First-principles data

According to PBE, PtTaRu2 (Fm-3m) (remark: without LO-TO splitting) has a maximum zone-center phonon frequency (no LO-TO splitting) of 128 1/cm.

At the PET-OMAD-S (machine-learned potential) level, LaCd4 (I4/mmm) (remark: without LO-TO splitting) shows a maximum zone-center phonon frequency (no LO-TO splitting) of 170 1/cm.

According to PET-OMat-S (machine-learned potential), TiCoAg2Al2 (Amm2) (remark: doubtful: it relaxed to a cell whose proportions differ from the given one's by over 8%; without LO-TO splitting) has a maximum zone-center phonon frequency (no LO-TO splitting) of 309 1/cm.

At the PET-OMat-S (machine-learned potential) level, NaLaPt10 (P6/mmm) (remark: without LO-TO splitting) shows a maximum zone-center phonon frequency (no LO-TO splitting) of 232 1/cm.